Simulation summary

[DFT (r2SCAN)] wurtzite AlN (space group #186), vacancy–vacancy defect pair (V_Al–V_N), lowest-energy configuration for each charge state (remark: not checked against measurements): lowest principal elastic dipole moment at charge -1 and E_F = E_v (positive sign: defect expands the lattice) = -2.6 eV, intermediate principal value of the elastic dipole tensor (positive = expansive) for charge state -1, Fermi level at the VBM = 10.1 eV, largest principal value of the elastic dipole tensor in charge state -1 with the Fermi level at the VBM (positive for lattice expansion) = 10.4 eV